Calculated properties

* P42/nmc Hf0.25Zr0.75O2 containing 6.25% uncompensated V_O per O site, unstressed, disorder represented by a single Zr24Hf8O60 quasirandom cell: HSE (remark: the same calculation in r2SCAN+rVV10 missed its lab check) average clamped static dielectric constant 52.7, smallest principal value of ε_r^S (static) 19.4, intermediate principal component of the static permittivity tensor (clamped) 66.1, maximum principal static dielectric constant, strain-clamped 72.6
* monoclinic (P21/c) HfO2 with Ge on 18.8% of the cation sites, stress-free, one quasi-random Hf26Ge6O64 cell: GGA-PBEsol average clamped static dielectric constant 18.6, smallest principal value of ε_r^S (static) 16.0, intermediate principal component of the static permittivity tensor (clamped) 19.0, maximum principal static dielectric constant, strain-clamped 20.9
* polar orthorhombic HfO2 (space group 29) with cation-site Be at 3.12% and compensating O vacancies on 1.56% of the O sublattice, (001) growth plane, +2% biaxial strain, disorder represented by a single quasi-random Hf31BeO63 supercell: LDA (remark: not checked against measurements) average clamped static dielectric constant 23.2, through-thickness static dielectric constant at fixed strain 23.1, mean electronic dielectric constant 5.06, ε_a at fixed strain (static, long axis) 20.2, static dielectric tensor component ε_22 at constant strain 26.2, static dielectric constant parallel to the polarization axis c at constant strain 23.1
* tetragonal P42/nmc Hf0.5Zr0.5O2 with Mg substituting 3.12% of the cation sites and charge-compensating vacancies on 1.56% of the O sites, coherent with the (001) plane of the polar phase at -1% biaxial strain, in its own most stable orientation, one SQS supercell (Zr16Hf15MgO63): r2SCAN+rVV10 (remark: this method missed its lab check) average clamped static dielectric constant 50.8, strain-clamped static relative permittivity normal to the film, fourfold axis perpendicular to the film normal 69.9, smallest principal value of ε_r^S (static) 18.5, intermediate principal component of the static permittivity tensor (clamped) 63.7, maximum principal static dielectric constant, strain-clamped 70.3
* manganese-doped Hf0.5Zr0.5O2, monoclinic P21/c polymorph, 6.25% cation-site substitution, 3.12% of O sites vacant as compensation, unstressed, disorder represented by a single Hf15Zr15Mn2O62 quasirandom cell: r²SCAN average clamped static dielectric constant 18.5, smallest principal value of ε_r^S (static) 15.7, intermediate principal component of the static permittivity tensor (clamped) 19.3, maximum principal static dielectric constant, strain-clamped 20.3
* perovskite SrHfO3 with 1 Ga for Hf and 1 F for O in 8 formula units, lowest arrangement found, stress-free, space group P1, pseudocubic axes a ≤ b ≤ c, single domain at 0 K and fixed strain: LDA (remark: the same calculation in r2SCAN+rVV10 missed its lab check) ⟨ε_s⟩ 26.0, static κ along the a axis 24.9, zero-frequency dielectric constant for E ∥ b 24.7, c-axis static dielectric constant 28.5
* tetragonal (P42/nmc) Hf0.5Zr0.5O2 with Gd on 6.25% of the cation sites and compensating vacancies on 1.56% of the O sites, clamped to the polar phase's (001) plane at 0% biaxial strain, in its own lowest orientation, one quasi-random Hf15Zr15Gd2O63 cell: r2SCAN+rVV10 (remark: this method missed its lab check; the tetragonal cell is distorted, and is tetragonal only on average) average clamped static dielectric constant 38.0, strain-clamped static relative permittivity normal to the film, fourfold axis perpendicular to the film normal 44.6, smallest principal value of ε_r^S (static) 20.4, intermediate principal component of the static permittivity tensor (clamped) 44.6, maximum principal static dielectric constant, strain-clamped 49.1
* polar Pca2₁ phase of HfO2 with 12.5 cat.% Sc and F on 6.25% of anion sites, unstressed, disorder represented by a single Hf28Sc4O60F4 quasirandom cell: HSE average clamped static dielectric constant 19.8, ε_a at fixed strain (static, long axis) 17.8, static dielectric tensor component ε_22 at constant strain 20.5, static dielectric constant parallel to the polarization axis c at constant strain 21.3